β-KP$_{2}$SbSe$_{6}$, Ba-on-K substitution (BaK), 1 in 4; PET-OMat-S (machine-learned potential); energy of substitution: -1.9 eV